| crystal | space group | system | functional | remark | result |
|---|---|---|---|---|---|
| θ-TaN | P-6m2 | ε_biax = -3% in the (0001) plane | DFT (PBE) | - | density of states N(E) averaged over approximately EF ± 0.2 eV 0.029 states/eV per atom; total energy per atom referenced to zero strain 52.06 meV/atom; half-trace of the in-plane stress tensor (compression negative) -27.17 GPa |
| FeCoB | Cm | -0.8% uniaxial strain along [010] | DFT (PBEsol) | - | density of states N(E) averaged over approximately EF ± 0.4 eV 0.883 states/eV per atom; spin polarisation of the electronic states near the Fermi level -28.84 %; highest spin moment of any atom 1.925 μB; total energy per atom referenced to zero strain 0.514 meV/atom; uniaxial stress (tension positive) -2.419 GPa |
| ordered Hf0.5Zr0.5Se2 | - | ultrathin sheet, uniaxial ΔL/L0 = +2.4% along the in-plane direction orthogonal to a shortest lattice vector | HSEsol | - | ionisation energy 6.06 eV |
| TaLuN2F2 | P-4m2 | - | rev-vdW-DF2 | doubtful | directionally averaged hole effective mass (harmonic mean) 0.904 m0 |
| Pd3Cu3Sb2 | I-4m2 | - | MACE-MPA-0 (machine-learned potential) | - | volume 15.7 A^3/atom |
| ordered ZnSe0.2Te0.8 | C2/m | - | DFT-LDA | doubtful: it includes the strain energy of another functional's geometry | ΔHf -0.17 eV per atom |
| cubic SrTiO3 | Pm-3m | -2.4% biaxial strain in the (110) plane | rigid-ion Morse (force field) | - | total energy per atom referenced to zero strain 16.26 meV/atom; half-trace of the in-plane stress tensor (compression negative) -9.324 GPa |
| ordered Cs0.8K0.2F | C2/m | - | DFT (PBE) | - | ΔHf -2.63 eV per atom |